Computed values

crystal; symmetry; system; method; remark; result
tetragonal intermetallic Hf2MoCo6Al3; P4/mmm; +3.6% (001) biaxial strain; BEEF-vdW; -; net magnetic moment 0.34 μB/atom
monoclinic lead copper tungsten oxide (Pb2CuWO6); C2/m; -; CHGNet 0.3.0 (machine-learned potential); -; lowest optical phonon at the zone centre (negative if imaginary) -76.26 cm⁻¹
cubic intermetallic LaCoZn3; Pm-3m; 15 GPa; SCAN; doubtful; net magnetic moment 0.15 μB/atom
monoclinic calcium copper fluoride (Ca2CuF8); C2/m; -; HSE06; -; largest spin moment on one atom 0.567 μB